DFT results

When Ba₂Pt₂GaSn₃ (Cm) is calculated with r2SCAN, the interband ε2 at 3 eV is 11 and the interband ε2 at 5 eV is 6.5.

We ran r2SCAN on CaNi₃RhC (P6/mmm) and found that its average atomic basin volume of calcium from Bader analysis is 12.1 Å^3, its average atomic basin volume of nickel from Bader analysis is 12.2 Å^3, its average atomic basin volume of rhodium from Bader analysis is 18.5 Å^3 and its average atomic basin volume of carbon from Bader analysis is 8.4 Å^3.